Relaxed structures from a DFT study of an O vacancy near the interface of orthorhombic HfO2(100) on amorphous Al2O3

They can include metastable forms and reference structures, such as a clean host or a free molecule. Learned potentials proposed many of the starting structures, and made any amorphous part.

A periodic cell (Al54Hf50O180, charge +2), relaxed in r2SCAN:
284
Lattice="11.2608 0 0 0.0512 11.2991 0 0 0 24.4026" pbc="T T T"
O 5.987 6.683 0.032
O 7.963 8.163 0.022
O 6.167 1.693 0.074
O 1.387 3.412 0.108
O 7.225 4.109 0.102
O 3.65 8.153 0.145
O 4.469 10.769 0.117
O 4.686 4.506 0.193
O 8.812 2.028 0.395
O 10.927 6.369 0.413
O 10.097 9.974 0.402
O 1.775 10.947 0.531
Hf 6.337 11.19 0.976
Hf 1.854 1.656 1.087
Hf 4.139 6.393 1.093
Hf 11.029 8.207 1.192
Hf 5.431 3.071 1.449
Hf 8.799 3.812 1.448
Hf 1.062 5.06 1.38
Hf 9.822 0.539 1.513
Hf 3.217 9.718 1.455
Hf 7.461 7.166 1.684
O 3.728 1.795 1.771
O 10.685 3.959 1.995
O 1.493 8.573 2.047
O 8.099 10.874 1.968
O 5.862 6.05 2.34
O 8.546 5.644 2.42
O 0.382 1.165 2.472
O 2.77 5.653 2.531
O 9.405 7.966 2.474
O 5.048 10.232 2.487
O 6.014 1.252 2.68
O 1.629 3.392 2.738
O 7.131 3.478 2.665
O 3.824 7.992 2.721
O 10.454 10.345 2.902
O 9.261 2.003 2.992
O 0.337 6.407 3
O 7.006 8.52 3.079
O 2.621 10.905 3.138
O 4.702 3.853 3.194
Hf 4.288 0.693 3.713
Hf 8.747 9.647 3.73
Hf 11.112 2.885 3.753
Hf 2.069 7.432 3.758
Hf 9.792 6.362 4.024
Hf 7.493 1.848 4.1
Hf 2.945 4.103 4.127
Hf 6.166 5.038 4.092
Hf 5.229 8.727 4.106
Hf 0.786 10.866 4.1
O 3.11 2.045 4.643
O 9.917 4.328 4.569
O 0.874 8.824 4.615
O 7.664 11.112 4.617
O 5.339 6.73 4.717
O 0.096 1.3 5.087
O 2.36 5.854 5.132
O 9.117 8.082 5.081
O 4.607 10.439 5.134
O 6.907 3.492 5.231
O 7.962 5.817 5.233
O 5.733 1.328 5.336
O 3.46 8.174 5.345
O 1.252 3.564 5.377
O 10.273 10.331 5.424
O 4.517 4.431 5.665
O 8.822 2.042 5.761
O 11.021 6.549 5.758
O 6.558 8.887 5.776
O 2.009 11.072 5.845
Hf 1.9 1.802 6.408
Hf 8.687 4.11 6.352
Hf 4.149 6.448 6.418
Hf 10.924 8.609 6.385
Hf 6.442 10.901 6.391
Hf 9.906 0.624 6.72
Hf 0.911 5.159 6.727
Hf 7.699 7.419 6.671
Hf 5.464 2.88 6.766
Hf 3.202 9.714 6.753
O 6.017 6.267 7.214
O 3.729 1.752 7.275
O 10.498 3.977 7.254
O 1.491 8.557 7.273
O 8.243 10.804 7.292
O 0.429 1.127 7.714
O 7.245 3.42 7.748
O 2.72 5.639 7.679
O 9.469 7.937 7.729
O 5.019 10.196 7.784
O 8.395 5.675 7.896
O 6.093 1.179 8
O 1.569 3.395 8.016
O 3.856 7.954 7.963
O 10.583 10.171 8.005
O 4.86 4.001 8.432
O 0.362 6.288 8.422
O 7.131 8.496 8.415
O 9.346 1.765 8.461
O 2.663 10.794 8.496
Hf 4.356 0.599 9.046
Hf 11.034 2.868 9.023
Hf 6.589 5.164 8.971
Hf 2.091 7.386 8.993
Hf 8.795 9.695 9.055
Hf 3.062 4.019 9.347
Hf 9.816 6.389 9.324
Hf 0.791 10.797 9.295
Hf 7.56 1.866 9.418
Hf 5.36 8.57 9.389
O 5.325 6.522 9.782
O 3.154 1.979 9.895
O 9.981 4.355 9.941
O 0.916 8.781 9.895
O 7.663 11.137 9.943
O 2.401 5.747 10.206
O 0.159 1.226 10.278
O 6.93 3.608 10.336
O 9.246 8.114 10.381
O 8.002 5.888 10.479
O 4.702 10.331 10.478
O 3.492 8.058 10.616
O 10.251 10.407 10.598
O 5.69 1.355 10.675
O 1.274 3.492 10.685
O 6.722 8.876 10.974
O 8.819 2.043 11.14
O 4.306 4.248 11.175
O 11.044 6.597 11.152
O 2.064 10.905 11.168
Hf 1.852 1.583 11.493
Hf 8.575 4.173 11.616
Hf 4.075 6.285 11.584
Hf 11.004 8.733 11.627
Hf 6.476 10.846 11.684
Hf 0.787 5.056 11.885
Hf 7.839 7.414 11.927
Hf 3.367 9.54 12.083
Hf 9.952 0.629 12.151
Hf 5.319 2.777 12.175
O 5.88 6.801 12.3
O 10.389 4.094 12.617
O 3.405 1.963 12.698
O 2.367 5.911 12.696
O 1.485 8.52 12.749
O 8.381 10.64 12.654
O 0.394 1.628 12.905
O 7.086 3.42 12.931
O 8.306 5.711 13.042
O 9.65 8.069 13.096
O 5.191 9.819 13.138
O 11.043 10.327 13.086
O 6.125 0.965 13.176
O 3.807 7.712 13.373
O 7.36 8.24 13.795
O 9.382 1.944 13.879
Al 10.922 2.962 13.914
O 1.374 3.855 13.854
Al 5.608 7.759 13.858
O 2.853 10.432 13.867
Al 2.117 7.148 14.009
Al 8.658 9.491 14.043
Al 2.899 2.883 14.133
O 4.428 3.78 14.065
Al 1.184 9.905 14.164
Al 7.876 2.72 14.326
O 0.338 6.339 14.403
Al 7.677 5.733 14.694
Al 10.176 7.343 14.703
Al 6.393 0.355 14.803
O 5.927 6.071 14.755
Al 4.209 9.94 14.966
Al 4.493 5.134 15.159
O 7.782 10.54 15.233
O 2.784 5.795 15.31
O 1.589 8.403 15.255
O 8.072 4.138 15.368
Al 0.998 4.935 15.357
O 5.249 8.504 15.443
O 10.026 9.034 15.372
O 6.961 1.834 15.49
O 2.384 2.121 15.531
O 10.783 3.857 15.546
O 0.789 10.968 15.609
O 8.917 6.581 15.689
O 5.07 11.296 15.775
Al 1.719 0.904 16.486
O 3.235 9.932 16.49
Al 9.347 3.993 16.602
Al 11.005 9.939 16.563
O 4.469 4.846 16.911
Al 6.116 8.111 16.94
Al 2.239 8.611 16.908
Al 8.21 10.277 16.928
Al 7.311 1.985 17.182
O 9.066 2.335 17.221
O 1.2 5.202 17.176
O 7.858 8.6 17.279
Al 2.953 5.63 17.424
O 6.646 6.436 17.397
O 9.813 10.878 17.433
Al 4.37 10.958 17.463
Al 8.553 6.868 17.608
O 0.543 1.406 17.734
O 3.126 7.354 17.726
O 7.308 0.296 17.761
O 2.85 0.663 17.847
O 0.76 9.153 17.785
O 6.437 3.197 17.943
Al 5.943 4.843 17.904
O 8.938 5.062 17.944
O 5.356 9.373 17.874
Al 10.133 1.237 18.108
O 10.325 7.121 18.203
Al 0.259 5.827 18.545
O 5.07 0.206 19.023
Al 1.71 1.082 19.169
O 3.141 5.324 19.257
Al 0.09 8.309 19.257
Al 6.915 0.054 19.476
O 1.25 6.966 19.458
Al 5.009 9.226 19.563
O 10.154 2.045 19.724
O 10.823 4.685 19.686
O 5.865 4.945 19.681
O 7.983 6.783 19.719
Al 3.097 7.225 19.695
O 1.702 2.827 19.757
O 3.233 9.173 19.793
Al 9.011 5.086 19.865
O 5.004 7.479 19.863
O 0.588 11.159 19.999
O 8.708 0.111 20.119
O 9.844 8.868 20.088
Al 3.092 3.864 20.205
O 4.479 2.819 20.317
Al 0.079 3.162 20.341
O 8.111 3.649 20.272
O 6.757 1.596 20.358
Al 6.279 3.368 20.45
Al 6.313 6.462 20.35
O 6.427 9.928 20.374
O 2.829 0.552 20.533
Al 4.531 1.067 20.451
Al 8.561 1.921 20.604
Al 2.104 10.207 20.733
Al 10.247 10.544 20.653
O 0.885 8.899 20.946
Al 8.95 7.646 21.094
O 9.347 5.89 21.499
O 3.114 7.149 21.813
O 2.622 4.25 21.928
O 5.072 0.275 21.991
O 7.8 8.686 22.018
O 0.198 2.825 22.09
O 6.445 6.235 22.11
Al 6.38 10.202 22.131
O 6.265 3.534 22.299
O 8.717 2.042 22.361
O 0.615 6.241 22.358
Al 0.408 8.025 22.358
O 2.829 10.037 22.417
O 10.29 10.485 22.42
Al 2.277 5.843 22.631
O 5.377 8.822 22.651
Al 1.809 2.961 22.848
O 9.95 7.856 22.761
Al 3.666 8.514 22.811
Al 3.67 0.146 23.067
Al 10.259 5.838 23.073
Al 6.693 7.708 23.135
O 2.7 1.569 23.379
Al 10.14 2.483 23.362
Al 7.347 2.568 23.413
Al 6.064 4.97 23.407
Al 8.922 9.428 23.383
O 7.383 10.618 23.592
O 9.845 4.229 23.823
O 0.849 8.836 23.829
Al 0.293 10.6 23.8
O 11.08 1.103 24.21
O 2.43 5.854 24.383

A periodic cell (Al54Hf50O180, charge -1, net moment 1 μB), relaxed in r2SCAN:
284
Lattice="11.2608 0 0 0.0512 11.2991 0 0 0 24.4026" pbc="T T T"
O 6.159 1.612 0.108
O 1.365 3.481 0.149
O 7.059 3.979 0.079
O 3.626 8.18 0.112
O 7.52 8.648 0.104
O 4.52 10.746 0.089
O 4.638 4.473 0.22
O 8.608 6.076 0.202
O 8.88 2.166 0.444
O 10.068 10.063 0.377
O 11.108 6.524 0.487
O 1.852 10.987 0.521
Hf 4.131 6.391 1.05
Hf 6.415 11.094 0.963
Hf 1.82 1.721 1.142
Hf 8.811 4.239 1.154
Hf 11.064 8.363 1.28
Hf 1.053 5.14 1.412
Hf 5.496 3.061 1.473
Hf 7.508 7.16 1.522
Hf 3.265 9.734 1.461
Hf 9.868 0.643 1.57
O 3.722 1.806 1.827
O 8.153 10.886 1.968
O 1.587 8.594 2.06
O 5.922 6.076 2.21
O 10.464 4.462 2.287
O 9.393 7.777 2.392
O 2.799 5.623 2.507
O 5.116 10.2 2.467
O 0.511 0.964 2.578
O 7.336 3.454 2.589
O 6.048 1.235 2.682
O 1.566 3.39 2.712
O 3.909 7.95 2.695
O 10.551 10.117 2.837
O 0.436 6.504 3.086
O 7.075 8.491 3.102
O 9.344 1.704 3.242
O 4.861 3.896 3.243
O 2.705 10.798 3.203
Hf 4.325 0.64 3.703
Hf 11.047 2.826 3.672
Hf 8.77 9.583 3.692
Hf 2.154 7.425 3.758
Hf 6.611 5.117 3.855
Hf 9.833 6.198 3.935
Hf 7.506 1.829 4.093
Hf 3.034 4.057 4.088
Hf 5.318 8.629 4.088
Hf 0.815 10.829 4.12
O 3.127 1.991 4.61
O 7.673 11.034 4.615
O 9.883 4.207 4.675
O 5.43 6.579 4.688
O 0.975 8.795 4.669
O 9.182 8.027 5.034
O 0.118 1.285 5.149
O 2.407 5.82 5.099
O 4.677 10.362 5.126
O 6.886 3.52 5.205
O 5.757 1.289 5.342
O 8.064 5.778 5.324
O 1.3 3.543 5.366
O 3.556 8.091 5.355
O 10.307 10.299 5.399
O 4.276 4.256 5.848
O 11.029 6.477 5.778
O 6.593 8.809 5.811
O 8.737 1.969 5.867
O 2.063 11.045 5.863
Hf 10.948 8.535 6.328
Hf 1.916 1.794 6.373
Hf 8.702 4.04 6.394
Hf 4.206 6.322 6.37
Hf 6.478 10.853 6.364
Hf 9.944 0.587 6.705
Hf 5.457 2.854 6.731
Hf 0.95 5.107 6.687
Hf 7.746 7.363 6.663
Hf 3.239 9.645 6.723
O 6.051 6.188 7.23
O 3.749 1.673 7.282
O 10.527 3.925 7.294
O 1.515 8.498 7.271
O 8.275 10.734 7.293
O 0.468 1.089 7.742
O 2.726 5.624 7.692
O 9.495 7.896 7.727
O 7.234 3.375 7.781
O 5.044 10.14 7.782
O 6.119 1.118 7.998
O 1.602 3.351 8.019
O 8.418 5.62 7.951
O 3.892 7.892 7.965
O 10.615 10.128 7.991
O 0.379 6.235 8.442
O 7.157 8.43 8.448
O 9.372 1.716 8.492
O 4.884 3.941 8.487
O 2.691 10.711 8.51
Hf 4.365 0.555 9.008
Hf 11.061 2.828 9.019
Hf 6.597 5.119 8.983
Hf 2.114 7.34 8.965
Hf 8.82 9.651 9.028
Hf 3.074 3.988 9.333
Hf 9.84 6.345 9.319
Hf 0.814 10.755 9.274
Hf 7.562 1.828 9.397
Hf 5.368 8.527 9.368
O 5.337 6.479 9.807
O 3.172 1.935 9.903
O 0.928 8.738 9.898
O 7.68 11.091 9.941
O 10.006 4.312 9.975
O 2.416 5.706 10.22
O 0.171 1.174 10.303
O 6.938 3.559 10.368
O 9.257 8.069 10.383
O 8.013 5.84 10.511
O 4.719 10.289 10.484
O 3.502 8.02 10.628
O 10.26 10.365 10.589
O 5.705 1.316 10.664
O 1.29 3.447 10.686
O 6.722 8.833 11.001
O 8.824 2.007 11.159
O 4.312 4.217 11.207
O 11.053 6.563 11.177
O 2.087 10.864 11.179
Hf 1.878 1.542 11.486
Hf 8.59 4.135 11.624
Hf 4.08 6.25 11.593
Hf 11.012 8.695 11.611
Hf 6.493 10.806 11.661
Hf 0.799 5.015 11.875
Hf 7.842 7.373 11.929
Hf 9.981 0.6 12.123
Hf 3.384 9.504 12.078
Hf 5.344 2.735 12.151
O 5.881 6.761 12.328
O 10.4 4.067 12.636
O 8.393 10.621 12.65
O 3.415 1.948 12.709
O 2.358 5.891 12.706
O 1.488 8.488 12.758
O 0.414 1.607 12.908
O 7.092 3.388 12.953
O 8.313 5.676 13.073
O 9.643 8.045 13.089
O 11.052 10.297 13.074
O 6.106 0.925 13.156
O 5.196 9.778 13.162
O 3.806 7.68 13.394
O 7.36 8.211 13.805
O 9.405 1.917 13.895
Al 10.939 2.932 13.925
O 1.371 3.849 13.866
Al 5.609 7.745 13.871
O 2.853 10.406 13.864
Al 2.104 7.131 14.013
Al 8.648 9.469 14.031
Al 2.892 2.865 14.137
O 4.414 3.762 14.105
Al 1.183 9.88 14.155
Al 7.909 2.703 14.334
O 0.317 6.328 14.431
Al 7.672 5.697 14.719
Al 10.144 7.318 14.699
Al 6.373 0.332 14.783
O 5.922 6.043 14.786
Al 4.198 9.922 14.97
Al 4.469 5.126 15.176
O 7.753 10.51 15.216
O 2.758 5.79 15.328
O 1.581 8.392 15.261
O 8.095 4.106 15.404
Al 0.98 4.926 15.374
O 10.004 9.012 15.359
O 6.965 1.807 15.461
O 2.323 2.105 15.521
O 5.237 8.485 15.465
O 10.789 3.819 15.574
O 0.761 10.947 15.594
O 8.892 6.575 15.707
O 5.047 11.297 15.765
Al 1.629 0.91 16.485
O 3.222 9.929 16.493
Al 10.969 9.928 16.551
Al 9.363 3.942 16.659
O 4.426 4.855 16.933
Al 2.21 8.623 16.917
Al 8.168 10.26 16.914
Al 6.079 8.11 16.978
Al 7.294 1.98 17.153
O 1.163 5.225 17.198
O 9.04 2.295 17.291
O 7.818 8.59 17.291
Al 2.918 5.656 17.448
O 6.623 6.427 17.419
O 9.764 10.841 17.41
Al 4.328 10.986 17.459
Al 8.534 6.859 17.63
O 7.242 0.287 17.708
O 0.44 1.376 17.736
O 3.108 7.377 17.734
O 2.782 0.673 17.826
O 0.731 9.168 17.786
O 6.415 3.203 17.884
Al 5.909 4.837 17.904
O 5.328 9.405 17.895
O 8.992 5.065 17.969
O 10.292 7.17 18.215
Al 10.042 1.151 18.261
Al 0.211 5.865 18.561
O 5.029 0.3 19
Al 1.631 1.121 19.141
O 3.111 5.362 19.274
Al 0.046 8.346 19.281
Al 6.872 0.131 19.428
O 1.221 7.013 19.451
Al 4.995 9.238 19.589
O 1.677 2.882 19.705
O 5.827 4.938 19.669
O 7.969 6.794 19.715
Al 3.06 7.253 19.736
O 10.174 2.166 19.767
O 10.822 4.782 19.785
O 4.989 7.492 19.839
O 3.214 9.21 19.816
O 8.794 0.223 19.909
O 0.523 11.168 19.942
Al 9.012 5.153 19.962
O 9.786 8.896 20.122
Al 3.056 3.903 20.22
O 6.799 1.635 20.348
O 4.44 2.844 20.317
O 8.082 3.722 20.296
Al 6.288 6.459 20.331
O 6.425 10.01 20.34
Al 4.417 1.094 20.44
Al 0.102 3.244 20.404
O 2.733 0.59 20.492
Al 6.253 3.382 20.483
Al 8.581 2.013 20.613
Al 2.051 10.241 20.735
Al 10.223 10.573 20.652
O 0.822 8.94 20.966
Al 8.883 7.69 21.154
O 9.269 5.975 21.595
O 3.033 7.192 21.776
O 2.535 4.323 21.912
O 4.978 0.324 21.956
O 7.711 8.708 22.025
O 0.234 2.79 22.107
O 6.383 6.248 22.068
Al 6.309 10.289 22.1
O 6.225 3.504 22.29
O 8.73 2.084 22.374
O 0.474 6.342 22.412
Al 0.292 8.102 22.412
O 2.769 10.11 22.41
O 10.266 10.585 22.4
O 5.279 8.887 22.527
Al 2.139 5.921 22.627
Al 3.58 8.563 22.796
Al 1.805 3.027 22.908
O 9.836 7.992 22.869
Al 3.633 0.186 23.133
Al 6.564 7.774 23.107
Al 10.039 6.004 23.315
O 2.735 1.655 23.403
Al 7.306 2.482 23.434
Al 10.165 2.48 23.407
Al 6.006 4.965 23.393
Al 8.82 9.568 23.412
O 7.415 10.863 23.389
O 10.04 4.22 23.827
O 0.831 8.923 23.836
Al 0.29 10.666 23.81
O 11.146 1.138 24.232
O 5.879 6.673 24.318
O 2.423 5.882 24.353

A periodic cell (Al54Hf50O180, charge -2), relaxed in r2SCAN:
284
Lattice="11.2608 0 0 0.0512 11.2991 0 0 0 24.4026" pbc="T T T"
O 7.096 3.893 0.016
O 6.173 1.554 0.118
O 8.613 6.18 0.131
O 3.628 8.137 0.135
O 7.453 8.714 0.143
O 4.487 10.711 0.07
O 1.397 3.42 0.178
O 4.667 4.473 0.242
O 10.031 10.079 0.354
O 8.904 2.16 0.462
O 11.104 6.497 0.508
O 1.819 10.992 0.509
Hf 6.404 11.024 0.959
Hf 1.933 1.686 1.147
Hf 4.153 6.363 1.072
Hf 8.72 4.356 1.169
Hf 11.021 8.364 1.207
Hf 1.042 5.097 1.427
Hf 9.826 0.672 1.538
Hf 5.598 3.069 1.485
Hf 3.219 9.712 1.469
Hf 7.536 7.154 1.591
O 3.785 1.842 1.83
O 8.161 10.946 1.972
O 10.546 4.08 2.086
O 1.472 8.587 2.062
O 9.447 7.832 2.447
O 5.077 10.189 2.415
O 0.439 1.171 2.477
O 2.804 5.658 2.519
O 5.715 6.777 2.471
O 7.439 3.354 2.633
O 6.06 1.225 2.721
O 1.626 3.41 2.765
O 3.688 8.102 2.799
O 10.578 10.219 2.805
O 0.39 6.331 3.134
O 7.167 8.688 3.136
O 2.64 10.933 3.109
O 4.913 4.061 3.156
O 9.409 1.714 3.264
Hf 4.362 0.594 3.711
Hf 11.098 2.912 3.744
Hf 6.693 5.16 3.687
Hf 8.811 9.678 3.709
Hf 2.058 7.399 3.798
Hf 9.781 6.368 4.028
Hf 5.37 8.394 3.984
Hf 7.545 1.861 4.102
Hf 3.099 4.079 4.081
Hf 0.811 10.88 4.072
O 3.192 2.011 4.604
O 9.928 4.307 4.651
O 0.949 8.844 4.664
O 7.739 11.089 4.668
O 5.45 6.479 4.798
O 0.162 1.299 5.115
O 2.407 5.795 5.122
O 9.186 8.107 5.093
O 4.687 10.316 5.08
O 6.901 3.568 5.193
O 8.071 5.821 5.344
O 5.777 1.285 5.358
O 1.293 3.54 5.371
O 3.547 8.038 5.399
O 10.337 10.349 5.401
O 11.07 6.552 5.833
O 6.575 8.781 5.812
O 2.095 11.05 5.827
O 8.804 2.041 5.861
O 4.258 4.226 5.878
Hf 6.474 10.817 6.328
Hf 1.957 1.791 6.352
Hf 8.697 4.092 6.372
Hf 4.217 6.306 6.402
Hf 10.961 8.596 6.37
Hf 9.941 0.615 6.699
Hf 5.49 2.86 6.715
Hf 0.956 5.12 6.691
Hf 7.735 7.382 6.688
Hf 3.275 9.634 6.679
O 3.769 1.677 7.285
O 10.528 3.951 7.295
O 6.058 6.219 7.297
O 1.525 8.527 7.289
O 8.28 10.748 7.298
O 0.473 1.105 7.712
O 2.719 5.623 7.72
O 7.258 3.391 7.783
O 9.504 7.917 7.756
O 5.048 10.145 7.776
O 6.134 1.127 8.005
O 1.614 3.353 8.018
O 8.428 5.635 7.969
O 3.894 7.9 7.994
O 10.625 10.148 7.994
O 9.382 1.718 8.502
O 4.899 3.95 8.495
O 0.388 6.241 8.467
O 7.163 8.463 8.472
O 2.702 10.73 8.493
Hf 4.374 0.565 8.992
Hf 11.069 2.842 9.003
Hf 6.604 5.125 8.996
Hf 2.118 7.352 8.974
Hf 8.83 9.67 9.029
Hf 3.082 4 9.326
Hf 9.846 6.359 9.324
Hf 0.84 10.765 9.261
Hf 7.566 1.835 9.391
Hf 5.367 8.534 9.373
O 5.344 6.488 9.836
O 3.186 1.946 9.903
O 0.932 8.753 9.906
O 10.017 4.318 9.984
O 7.688 11.1 9.955
O 2.426 5.715 10.234
O 0.192 1.183 10.284
O 6.943 3.557 10.382
O 9.258 8.084 10.398
O 8.021 5.844 10.525
O 4.725 10.294 10.485
O 3.501 8.028 10.645
O 10.269 10.38 10.592
O 5.711 1.319 10.668
O 1.299 3.457 10.685
O 6.716 8.836 11.026
O 8.836 2.015 11.168
O 4.319 4.224 11.218
O 11.059 6.576 11.189
O 2.096 10.872 11.178
Hf 1.888 1.554 11.476
Hf 8.601 4.138 11.628
Hf 4.086 6.255 11.602
Hf 11.013 8.707 11.613
Hf 6.497 10.813 11.662
Hf 0.805 5.024 11.871
Hf 7.846 7.378 11.935
Hf 9.986 0.604 12.116
Hf 5.356 2.74 12.143
Hf 3.389 9.516 12.079
O 5.888 6.755 12.346
O 10.41 4.075 12.642
O 3.423 1.951 12.708
O 2.359 5.894 12.717
O 8.4 10.626 12.654
O 1.49 8.494 12.765
O 0.418 1.613 12.898
O 7.099 3.396 12.96
O 8.324 5.68 13.084
O 9.645 8.05 13.094
O 11.054 10.301 13.081
O 6.119 0.933 13.159
O 5.195 9.794 13.177
O 3.811 7.685 13.403
O 7.362 8.214 13.814
O 9.413 1.919 13.902
Al 10.945 2.934 13.925
O 1.377 3.848 13.874
Al 5.614 7.739 13.879
O 2.852 10.411 13.869
Al 2.106 7.135 14.017
Al 8.652 9.472 14.031
Al 2.898 2.862 14.138
O 4.417 3.761 14.117
Al 1.186 9.879 14.155
Al 7.911 2.699 14.336
O 0.317 6.33 14.439
Al 7.674 5.69 14.724
Al 10.139 7.314 14.7
Al 6.374 0.33 14.783
O 5.924 6.04 14.797
Al 4.202 9.921 14.966
Al 4.468 5.125 15.185
O 7.755 10.51 15.217
O 2.759 5.791 15.334
O 1.582 8.392 15.265
O 8.098 4.1 15.409
Al 0.982 4.926 15.376
O 10.003 9.008 15.363
O 6.969 1.803 15.466
O 2.329 2.094 15.518
O 5.24 8.483 15.467
O 10.791 3.818 15.578
O 0.762 10.944 15.595
O 8.89 6.572 15.713
O 5.049 11.295 15.768
Al 1.629 0.906 16.487
O 3.223 9.924 16.492
Al 10.97 9.924 16.55
Al 9.364 3.935 16.664
O 4.423 4.851 16.942
Al 2.213 8.617 16.92
Al 8.17 10.256 16.913
Al 6.081 8.103 16.976
Al 7.295 1.974 17.159
O 1.164 5.22 17.201
O 9.04 2.289 17.3
O 7.818 8.587 17.291
O 6.621 6.422 17.415
O 9.765 10.838 17.405
Al 2.917 5.651 17.458
Al 4.328 10.977 17.459
Al 8.527 6.854 17.638
O 7.237 0.278 17.705
O 0.439 1.375 17.733
O 3.109 7.37 17.736
O 2.783 0.67 17.826
O 0.729 9.16 17.783
O 6.414 3.202 17.881
Al 5.909 4.836 17.911
O 5.325 9.393 17.891
O 8.987 5.06 17.971
O 10.288 7.162 18.218
Al 10.042 1.143 18.272
Al 0.211 5.858 18.564
O 5.03 0.278 19.002
Al 1.63 1.12 19.141
O 3.107 5.354 19.282
Al 0.041 8.34 19.277
Al 6.876 0.116 19.428
O 1.219 7.008 19.447
Al 4.994 9.226 19.584
O 1.675 2.876 19.706
O 5.825 4.934 19.675
O 7.95 6.797 19.708
Al 3.056 7.244 19.748
O 10.179 2.166 19.771
O 10.821 4.773 19.781
O 4.982 7.482 19.847
O 3.211 9.201 19.8
O 8.802 0.225 19.883
O 0.524 11.166 19.928
Al 9.011 5.154 19.96
O 9.775 8.9 20.108
Al 3.054 3.894 20.231
O 6.805 1.628 20.33
O 4.435 2.829 20.297
O 8.081 3.722 20.299
O 6.439 9.98 20.328
Al 4.416 1.081 20.434
Al 0.104 3.243 20.417
Al 6.28 6.453 20.356
O 2.732 0.58 20.489
Al 6.249 3.372 20.48
Al 8.585 2.012 20.611
Al 10.226 10.574 20.64
Al 2.054 10.229 20.726
O 0.815 8.938 20.943
Al 8.875 7.699 21.146
O 9.279 5.998 21.565
O 3.023 7.18 21.782
O 4.986 0.285 21.931
O 2.53 4.309 21.92
O 7.694 8.676 22.045
O 0.236 2.797 22.115
O 6.37 6.229 22.089
Al 6.313 10.235 22.092
O 6.198 3.464 22.276
O 8.735 2.061 22.366
O 0.472 6.354 22.413
Al 0.29 8.11 22.395
O 2.781 10.081 22.391
O 10.266 10.592 22.378
O 5.284 8.84 22.549
Al 2.13 5.908 22.643
Al 3.584 8.539 22.816
Al 1.804 3.005 22.921
O 9.839 8.016 22.86
Al 3.644 0.158 23.106
Al 6.576 7.735 23.177
Al 10.022 6.005 23.302
O 7.42 10.873 23.339
O 2.755 1.631 23.379
Al 7.298 2.405 23.411
Al 10.144 2.513 23.426
Al 6.026 4.929 23.403
Al 8.793 9.574 23.407
O 9.994 4.251 23.775
O 0.827 8.949 23.807
Al 0.261 10.695 23.794
O 11.119 1.147 24.209
O 2.415 5.844 24.361
O 5.934 6.585 24.379
